Calculated properties

- Mg₁₄GaSn (P4/mmm): r²SCAN-L average DOS within approximately ±0.4 eV of the Fermi level 0.398 states/eV per atom
- RuCu8Al3 (P3m1), neutral Cu vacancy (site 6 of 8), 36-atom cell: HSEsol average DOS within approximately ±0.4 eV of the Fermi level 0.297 states/eV per atom
- Ga4N3As (Pmn21), neutral Ga vacancy (site 1 of 4), 32-atom cell: HSEsol average DOS within approximately ±0.4 eV of the Fermi level 0.186 states/eV per atom
- UV₂ (Fd-3m), neutral Va_V defect, 24-atom supercell: DFT (r2SCAN) (remark: doubtful: the average over energy may be far from the value at the Fermi level itself, and can even change the other way) average DOS within approximately ±0.4 eV of the Fermi level 1.715 states/eV per atom
- Sc₅Ir₃ (P6₃/mcm), neutral Vac_Sc defect (3-fold site), 32-atom supercell: hybrid DFT (HSE06) average DOS within approximately ±0.4 eV of the Fermi level 0.559 states/eV per atom
- Sc₂AgAl₂ (P4/mbm): MS0 average DOS within approximately ±0.4 eV of the Fermi level 0.638 states/eV per atom
- Sr₂Au₃Al₄Sb (P-4m2): vdW-DF3-opt2 average DOS within approximately ±0.4 eV of the Fermi level 0.427 states/eV per atom
- Ti₃Pt (Pm-3n), Ag_Ti defect, 1 of 24 replaced: OFR2 average DOS within approximately ±0.4 eV of the Fermi level 1.128 states/eV per atom
- BaAu₂Ga₂ (I4/mmm), neutral Hᵢ defect, 25-atom supercell: DFT (r2SCAN) average DOS within approximately ±0.4 eV of the Fermi level 0.457 states/eV per atom
- VPt₇Ge₂ (I4/mmm), W_V defect, 1 of 5 replaced: DFT (r2SCAN) average DOS within approximately ±0.4 eV of the Fermi level 0.472 states/eV per atom, spin polarization around the Fermi energy 25.68 %, net spin magnetic moment per cell 7.209 Bohr magnetons, highest spin magnetic moment among all atomic sites 1.776 Bohr magnetons
- Y4HfN5 (I4/m), S substituting for N (next to 2 Hf and 4 Y), 1 in 15: DFT (r2SCAN) average DOS within approximately ±0.4 eV of the Fermi level 0.164 states/eV per atom
- W₂TiMoSe₈ (Cm), Nb_W defect (site 2 of 2), 1 of 4 replaced: rVV10 average DOS within approximately ±0.4 eV of the Fermi level 0.530 states/eV per atom
- LaYIn₆ (P-6m2), neutral Y_In defect (site 2 of 2), 24-atom supercell: OFR2 average DOS within approximately ±0.4 eV of the Fermi level 0.467 states/eV per atom
- Sn₃Ge₂SiC₂ (Pm): DFT (r2SCAN) average DOS within approximately ±0.4 eV of the Fermi level 0.218 states/eV per atom
- Ba₂CuPoO₆ (Fm-3m), neutral Vac_Po defect, 40-atom supercell: DFT (PBEsol) average DOS within approximately ±0.4 eV of the Fermi level 0.684 states/eV per atom
- LaRh₆Si₃Sb (P-6m2): DFT (PBEsol) average DOS within approximately ±0.4 eV of the Fermi level 0.412 states/eV per atom